Calculated properties

Q: What does r²SCAN+D3(BJ) give for Cr_Mo (site 1 of 2) in tungsten titanium molybdenum sulfide (WTiMo2S8) (space group P3m1, trigonal) (on 1 of 6 sublattice sites)?
A: The energy of substitution is 1.21 eV.

Task: estimate the MACE-MPA-0 (machine-learned potential) result for Pb substituting for Bi in NiBi2 (space group Pa-3) (1 in 16).
Answer: energy of substitution 0.19 eV

Q: What does HSE06 give for Li substituting for Mg (site 1 of 2) in Mg3Pt12Ag (space group P4/mmm) (1 in 6)?
A: The energy of substitution is 0.97 eV.

Q: What does SOGGA give for Mg_Ti in Ti2GaC MAX phase (space group P63/mmc, hexagonal) (on 1 of 16 sublattice sites)?
A: The energy of substitution is 2.64 eV.

Task: estimate the r2SCAN result for Bi substituting for P in K2BaMgP2O8 (space group P-3m1) (1 in 6) (remark: doubtful).
Answer: energy of substitution 9.10 eV

Task: estimate the LDA result for Pb substituting for Ge in Be2SnGeP4 (space group I-4) (1 in 4) (remark: doubtful: it includes the strain energy of another functional's geometry).
Answer: energy of substitution 1.13 eV

Task: estimate the PET-OMat-S (machine-learned potential) result for Zr_W in C14 Be2W (on 1 of 12 sublattice sites).
Answer: energy of substitution 1.31 eV

Task: estimate the PBEsol result for Sn substituting for Ga (site 3 of 3) in Mg2AgGa8 (space group Cmmm) (1 in 24).
Answer: energy of substitution 0.13 eV